Relaxed structures from a DFT study of a C vacancy near the interface of SiO2 on the polar faces of 4H-SiC (model 3)

They can include metastable forms and reference structures, such as a clean host or a free molecule. Learned potentials proposed many of the starting structures, and made any amorphous part.

A periodic cell (C181H16O124Si238, charge -2), relaxed in HSE06:
559
Lattice="10.6704 11.089 0 -11.524 11.089 0 -0.2774 0.1456 26.3739" pbc="T T T"
C 4.116 4.495 0.61
C 3.276 7.486 0.59
C 3.692 15.587 0.615
C 2.849 18.575 0.595
C -0.967 3.019 0.74
C -5.588 9.647 0.69
C 5.51 9.649 0.679
C -3.491 11.879 0.681
C 7.608 11.884 0.673
C -6.496 12.616 0.709
C 4.603 12.619 0.705
C -1.393 14.101 0.738
C -4.391 14.852 0.682
C 6.707 14.857 0.686
C 0.038 0.058 0.753
C 1.956 2.186 0.757
C 1.153 5.224 0.755
C -1.799 5.972 0.803
C -4.783 6.713 0.773
C 6.313 6.71 0.758
C 0.335 8.174 0.801
C -2.582 8.981 0.825
C 8.515 8.982 0.812
C -8.686 10.415 0.837
C 2.413 10.413 0.835
C -0.388 11.143 0.756
C 1.531 13.273 0.756
C 0.729 16.31 0.753
C -2.224 17.055 0.789
C -0.092 19.263 0.797
Si -7.812 13.842 1.25
Si 3.287 13.842 1.249
Si -1.324 1.271 1.286
Si -2.247 4.248 1.335
Si 2.864 5.742 1.275
Si -6.085 7.943 1.314
Si 5.014 7.943 1.304
Si -6.911 10.887 1.294
Si 4.188 10.889 1.287
Si -1.751 12.354 1.29
Si -4.788 13.117 1.321
Si 6.311 13.12 1.319
Si 0.3 14.587 1.349
Si -2.675 15.332 1.328
Si -5.678 16.072 1.308
Si 5.421 16.074 1.316
Si 2.438 16.831 1.277
Si -3.492 18.293 1.343
Si 0.727 3.502 1.353
Si -0.103 6.46 1.385
Si -3.066 7.207 1.364
Si 2.031 8.661 1.381
Si -0.865 9.447 1.423
Si -3.919 10.184 1.38
Si 7.179 10.188 1.366
Si -0.531 17.546 1.375
Si 1.602 19.751 1.381
Si -1.294 20.537 1.414
Si -9.899 11.637 1.63
Si 1.201 11.634 1.631
C 0.75 3.503 3.239
C -2.239 4.242 3.223
C 2.886 5.733 3.178
C -3.077 7.219 3.243
C -6.086 7.943 3.205
C 5.013 7.945 3.19
C -3.928 10.162 3.247
C 7.171 10.171 3.228
C -6.928 10.888 3.203
C 4.17 10.893 3.192
C -1.793 12.364 3.206
C 9.306 12.371 3.203
C -4.795 13.109 3.203
C 6.303 13.116 3.201
C -7.802 13.851 3.168
C 3.296 13.854 3.168
C 0.321 14.588 3.235
C -2.669 15.325 3.215
C -5.664 16.068 3.188
C 5.434 16.072 3.2
C 2.459 16.822 3.182
C -3.502 18.304 3.218
C -0.092 6.463 3.263
C 2.043 8.668 3.26
C -0.916 9.427 3.294
C -0.523 17.549 3.252
C 1.614 19.757 3.263
C -1.345 20.518 3.283
C -9.91 11.635 3.417
C 1.189 11.633 3.416
Si 2.462 4.006 3.839
Si -3.518 5.478 3.848
Si 4.587 6.217 3.829
Si 6.734 8.438 3.832
Si 5.876 11.39 3.847
Si -3.084 13.598 3.843
Si 8.015 13.603 3.845
Si -6.087 14.345 3.823
Si 5.011 14.347 3.826
Si 2.032 15.092 3.835
Si -3.948 16.566 3.836
Si 4.157 17.306 3.839
Si 0.314 1.8 3.917
Si -0.527 4.741 3.875
Si 1.618 6.948 3.885
Si -1.365 7.698 3.896
Si -4.371 8.433 3.859
Si -7.354 9.17 3.868
Si 3.746 9.174 3.859
Si -2.213 10.652 3.885
Si 8.881 10.658 3.874
Si -5.221 11.386 3.855
Si -8.179 12.139 3.893
Si 2.919 12.14 3.89
Si -0.114 12.882 3.915
Si -0.96 15.826 3.865
Si 1.183 18.035 3.875
Si -1.798 18.787 3.879
Si 0.774 9.886 3.959
Si 0.341 20.977 3.951
C 2.471 4.007 5.734
C -3.515 5.478 5.739
C 4.597 6.22 5.709
C -4.371 8.427 5.747
C 6.745 8.439 5.699
C 3.749 9.182 5.737
C -5.22 11.379 5.742
C 5.876 11.39 5.732
C -3.087 13.599 5.734
C 8.014 13.608 5.736
C -6.08 14.342 5.713
C 5.016 14.349 5.718
C 2.035 15.093 5.731
C -3.946 16.565 5.723
C 4.161 17.306 5.73
C 0.326 1.797 5.791
C -0.516 4.747 5.763
C 1.625 6.957 5.771
C -1.367 7.697 5.781
C -7.356 9.171 5.757
C 0.773 9.902 5.824
C -2.221 10.645 5.772
C 8.874 10.657 5.758
C -8.192 12.133 5.772
C 2.903 12.141 5.766
C -0.106 12.878 5.787
C -0.953 15.829 5.751
C 1.184 18.041 5.761
C -1.802 18.786 5.761
C 0.335 20.992 5.817
Si 5.041 7.947 6.329
Si -5.66 16.073 6.347
Si 0.771 3.525 6.4
Si -2.225 4.248 6.366
Si 2.908 5.732 6.394
Si -0.076 6.471 6.409
Si -3.079 7.201 6.378
Si -6.08 7.935 6.376
Si 2.067 8.672 6.434
Si -0.937 9.415 6.43
Si -3.934 10.147 6.379
Si 7.159 10.151 6.363
Si -6.924 10.892 6.387
Si 4.172 10.897 6.383
Si -9.912 11.645 6.409
Si 1.189 11.644 6.413
Si -1.809 12.374 6.39
Si 9.291 12.38 6.389
Si -4.801 13.11 6.353
Si 6.299 13.114 6.351
Si -7.78 13.864 6.374
Si 3.315 13.865 6.372
Si 0.329 14.605 6.388
Si -2.664 15.334 6.357
Si 5.442 16.074 6.354
Si 2.46 16.811 6.378
Si -0.525 17.555 6.388
Si -3.518 18.293 6.36
Si 1.613 19.759 6.412
Si -1.383 20.506 6.411
C -2.215 4.256 8.241
C 5.08 7.959 8.152
C 7.159 10.15 8.238
C 4.158 10.902 8.248
C -4.805 13.101 8.229
C 6.294 13.116 8.226
C -7.789 13.852 8.246
C 3.304 13.868 8.248
C -2.657 15.335 8.229
C -5.665 16.066 8.217
C 5.439 16.076 8.235
C -3.511 18.29 8.232
C -1.378 1.291 8.257
C 0.779 3.529 8.285
C 2.918 5.736 8.269
C -0.062 6.483 8.294
C -3.07 7.203 8.256
C -6.084 7.929 8.258
C 2.076 8.681 8.311
C -0.928 9.416 8.316
C -3.932 10.134 8.261
C -6.934 10.882 8.262
C -9.92 11.642 8.296
C 1.179 11.652 8.298
C -1.807 12.368 8.259
C 0.33 14.607 8.27
C 2.453 16.814 8.262
C -0.523 17.564 8.271
C 1.605 19.761 8.294
C -1.386 20.509 8.294
Si -3.933 3.756 8.835
Si -4.377 14.844 8.832
Si 2.045 2.283 8.925
Si -0.935 3.013 8.88
Si 4.154 4.482 8.902
Si 1.231 5.263 8.94
Si -1.771 5.985 8.891
Si -4.779 6.711 8.868
Si 6.293 6.717 8.863
Si 3.448 7.473 8.942
Si -2.632 8.913 8.928
Si 8.425 8.913 8.907
Si -5.647 9.652 8.884
Si 5.438 9.654 8.879
Si -8.643 10.399 8.915
Si 2.462 10.409 8.938
Si 10.556 11.146 8.926
Si -0.527 11.15 8.939
Si -3.515 11.87 8.863
Si 7.578 11.871 8.855
Si -6.523 12.618 8.873
Si 4.574 12.624 8.871
Si 1.61 13.378 8.924
Si -1.384 14.095 8.873
Si 3.725 15.58 8.887
Si 0.745 16.332 8.91
Si -2.239 17.071 8.873
Si 2.878 18.527 8.919
Si -0.109 19.285 8.939
Si 0.387 8.202 8.974
C -3.928 3.761 10.695
C -4.771 6.714 10.742
C 6.214 6.701 10.705
C 5.355 9.623 10.727
C 7.553 11.847 10.718
C -3.526 11.851 10.73
C 4.555 12.642 10.749
C -1.388 14.086 10.748
C -4.373 14.827 10.689
C -0.935 3.001 10.754
C 1.249 5.278 10.838
C -1.747 5.991 10.771
C -2.619 8.902 10.836
C -5.652 9.636 10.765
C -8.654 10.398 10.805
C 2.42 10.484 10.819
C 10.536 11.146 10.829
C -0.549 11.166 10.844
C -6.535 12.588 10.75
C -9.487 13.361 10.829
C 1.601 13.411 10.828
C -7.376 15.492 10.778
C 3.711 15.589 10.775
C 0.727 16.347 10.804
C -2.246 17.079 10.75
C 2.863 18.524 10.823
C -3.113 19.985 10.808
C 0.417 8.22 10.888
C -0.114 19.301 10.852
Si -2.202 4.255 11.307
Si -5.224 4.986 11.296
Si 4.39 7.749 11.264
Si 7.06 10.097 11.342
Si -4.814 13.103 11.27
Si 6.284 13.109 11.265
Si -2.669 15.339 11.292
Si -5.679 16.079 11.276
Si 0.769 3.539 11.42
Si -3.057 7.157 11.432
Si -6.076 7.911 11.38
Si -3.936 10.13 11.379
Si -6.932 10.873 11.383
Si 4.157 10.883 11.368
Si -9.939 11.64 11.43
Si 1.163 11.679 11.444
Si -1.868 12.385 11.424
Si 9.218 12.379 11.407
Si 0.293 14.623 11.404
Si -0.555 17.575 11.447
Si -3.615 18.24 11.389
Si -0.031 6.497 11.472
Si -9.069 8.693 11.479
Si -0.905 9.438 11.52
Si -7.769 13.836 11.471
Si 3.324 13.876 11.461
Si 2.428 16.797 11.463
Si -1.422 20.518 11.49
Si 2.999 5.71 11.584
Si 2.168 8.761 11.598
C -2.194 4.258 13.132
C -4.828 13.081 13.078
C 6.269 13.088 13.074
C -2.643 15.351 13.115
C -5.708 16.07 13.095
C 5.417 16.081 13.11
C 4.908 7.863 13.224
C 7.092 10.101 13.218
C 0.694 3.509 13.301
C -6.082 7.878 13.253
C -3.973 10.109 13.252
C -6.926 10.873 13.268
C 4.16 10.886 13.267
C -9.944 11.667 13.313
C 1.152 11.701 13.332
C 9.153 12.383 13.326
C 0.258 14.627 13.285
C -3.56 18.194 13.315
C -0.068 6.495 13.387
C -3.077 7.107 13.355
C -9.038 8.72 13.412
C -1.933 12.402 13.352
C 3.351 13.882 13.444
C 2.416 16.775 13.42
C -0.527 17.589 13.368
C -1.407 20.544 13.446
C 2.022 8.763 13.546
C -0.962 9.473 13.478
C -7.749 13.849 13.458
C 2.829 5.624 13.561
Si 6.632 8.336 13.746
Si 5.866 11.415 13.743
Si 0.205 1.786 13.821
Si -4.367 8.35 13.825
Si -5.219 11.422 13.754
Si -0.208 12.904 13.839
Si 7.837 13.742 13.832
Si -3.267 13.753 13.841
Si -4.034 16.361 13.839
Si 4.187 17.227 13.844
Si -0.582 4.768 13.886
Si -3.57 5.266 13.864
Si 4.597 6.143 13.861
Si -7.261 9.155 13.946
Si 8.73 10.648 13.949
Si -8.189 12.1 13.913
Si 2.914 12.116 13.909
Si -5.902 14.392 13.865
Si 5.207 14.391 13.867
Si -1.044 15.864 13.87
Si -1.389 7.691 14.005
Si 3.816 9.156 13.974
Si -10.328 9.982 14.043
Si -2.337 10.667 13.982
Si 1.942 15.016 14.021
Si 1.19 18.09 14.015
Si -1.879 18.774 13.972
Si 2.366 3.889 14.082
Si 1.632 6.998 14.078
Si 0.77 10.02 14.106
C -3.949 3.73 15.083
C -4.386 14.824 15.076
O 0.035 1.82 15.435
O 6.661 8.266 15.386
O -5.101 11.635 15.374
O 6.013 11.647 15.363
O -0.85 4.857 15.529
O 4.914 5.914 15.472
H -1.419 7.661 15.488
O -4.405 8.245 15.452
O -8.146 11.902 15.538
O 2.965 11.946 15.539
O -0.36 13.001 15.454
O -1.34 15.945 15.508
O 4.397 17.02 15.46
H -1.9 18.744 15.455
O -6.887 9.126 15.581
O 4.205 9.165 15.616
O -2.661 10.679 15.62
O 8.442 10.673 15.591
O 2.009 3.548 15.709
O 1.677 7.171 15.733
O -10.117 10.205 15.697
O 1.603 14.765 15.66
O 1.325 18.29 15.657
O 0.922 10.327 15.757
H -4.384 14.829 16.16
H 6.727 14.806 16.167
Si 5.548 8.743 16.45
Si -4.011 11.093 16.429
Si 7.102 11.09 16.412
Si 0.946 2.581 16.517
Si -5.562 8.733 16.468
Si 0.57 13.782 16.507
Si -9.171 11.218 16.578
Si 1.93 11.304 16.598
Si -0.564 4.857 17.113
Si 4.748 6.049 17.051
Si -1.036 16.005 17.086
Si 4.256 17.13 17.051
O 6.317 9.933 17.247
Si 1.415 17.864 17.211
Si 1.863 6.715 17.262
O -4.816 9.938 17.258
O -9.904 12.461 17.338
O 1.273 12.603 17.341
O 7.476 12.268 17.443
O -0.077 3.362 17.502
O 3.217 5.89 17.483
O -5.897 7.521 17.486
O 5.255 7.531 17.485
O -3.641 12.274 17.452
O -0.435 14.563 17.507
O 0.124 17.008 17.495
O 2.723 16.975 17.481
O 0.657 5.751 17.607
O -8.396 10.516 17.803
O 2.672 10.568 17.821
O 5.045 15.941 17.787
O -5.991 15.953 17.808
O -1.753 5.507 18.014
O -2.217 16.602 18.032
O 1.392 18.949 18.416
O 1.821 7.818 18.451
Si -3.925 12.736 18.946
Si 7.167 12.737 18.929
O 6.593 14.247 18.976
O -4.474 14.251 19.019
Si -5.78 15.187 19.202
Si 5.288 15.177 19.183
Si -1.472 6.272 19.436
O -0.593 7.649 19.44
Si -8.516 10.534 19.412
Si 2.561 10.538 19.426
Si -1.903 17.378 19.444
O -1.015 18.751 19.442
O -7.038 14.262 19.633
O 4.034 14.256 19.63
Si 0.908 8.209 19.734
O -5 11.76 19.68
O 6.096 11.763 19.672
Si 0.488 19.313 19.72
O -9.933 9.833 19.848
O -2.528 12.648 19.764
O 8.557 12.677 19.763
O -7.263 9.623 19.915
O 3.821 9.627 19.91
O 1.152 9.819 19.853
O -2.928 6.687 19.981
O -8.451 12.031 20.047
O -3.347 17.799 20.014
O 2.619 12.026 20.086
O -5.102 5.203 20.319
O -5.513 16.294 20.348
O -0.706 5.18 20.373
O -1.12 16.285 20.367
O -5.228 7.855 20.506
O 5.859 7.859 20.507
Si -4.323 6.543 20.766
Si -7.669 13.268 20.753
Si 3.415 13.267 20.764
Si -4.751 17.647 20.782
Si -6.318 8.933 21.028
Si 4.764 8.935 21.023
O 1.341 7.623 21.194
O 0.942 18.717 21.171
Si -5.243 11.684 21.288
Si 5.849 11.684 21.28
Si -2.464 12.751 21.367
Si 8.624 12.756 21.367
O -5.503 10.152 21.737
O 5.579 10.155 21.731
O -6.498 12.619 21.667
O 4.601 12.627 21.663
O -8.59 14.142 21.747
O -1.663 3.156 21.806
Si -0.743 4.475 21.82
O 2.504 14.146 21.763
O -2.076 14.246 21.784
Si -1.169 15.572 21.811
O -7.281 8.139 22.043
O 3.8 8.139 22.036
O -1.404 11.724 22.007
O 9.69 11.725 21.996
O -3.918 12.322 21.965
O 7.174 12.314 21.963
O 2.791 5.703 22.097
O 2.371 16.795 22.099
O -3.974 6.369 22.341
Si 2.465 7.279 22.306
Si 2.049 18.372 22.3
O 0.702 4.134 22.424
O 0.273 15.241 22.431
O -4.414 17.486 22.361
Si 2.301 4.252 22.618
Si 1.873 15.35 22.627
O -1.462 5.505 22.813
O -1.905 16.595 22.798
O -2.332 9.628 23.281
O 8.776 9.625 23.272
Si -2.852 5.984 23.426
Si 9.507 11.06 23.45
Si -3.284 17.079 23.43
Si -1.592 11.057 23.459
O 2.03 7.597 23.869
O 1.607 18.691 23.863
O -0.124 11.049 24.126
O -11.22 11.059 24.121
O 2.705 4.185 24.2
O 2.274 15.286 24.21
O -2.431 7.27 24.286
O -2.851 18.359 24.294
Si -3.024 8.734 24.438
Si -3.444 19.826 24.431
O -3.375 4.933 24.503
O -4.629 8.631 24.54
O 6.475 8.637 24.531
O -2.504 11.909 24.471
O 8.59 11.91 24.46
O -3.802 16.018 24.5
O -6.262 15.188 24.625
O 4.835 15.193 24.629
O -7.119 9.103 24.698
O 3.982 9.095 24.69
O -5.14 11.108 24.687
O 5.955 11.112 24.68
O -4.368 13.523 24.673
O 6.728 13.529 24.671
O 4.078 6.39 24.764
O 3.654 17.486 24.769
Si 3.908 4.81 25.118
Si -7.917 7.727 25.062
Si 3.181 7.723 25.061
Si 3.483 15.906 25.123
Si -5.703 9.676 25.213
Si 5.396 9.677 25.204
Si -3.932 12.083 25.207
Si 7.164 12.087 25.199
Si -4.779 14.961 25.209
Si 6.319 14.966 25.212
Si -10.701 11.494 25.579
Si 0.397 11.487 25.582
O 1.365 1.974 25.729
O 0.94 13.057 25.729
O -2.537 9.405 25.814
O 8.566 9.414 25.803
O -9.353 10.562 25.803
O 1.744 10.555 25.801
H -1.208 3.19 26.017
H 0.816 5.363 26.031
H 6.052 6.854 26.038
H -6.768 12.744 25.986
H 4.333 12.752 25.982
H -1.634 14.267 26.015
H 0.399 16.447 26.029
H -2.045 6.138 26.088
H -5.039 6.86 26.053
H 0.051 8.33 26.079
H -2.463 17.212 26.075
H -0.37 19.421 26.074
